Simulation summary

ZrSn in Cmcm, no. 63 by SG4 => D(E) averaged from about 0.4 eV below to about 0.4 eV above E_F 0.470 states/eV per atom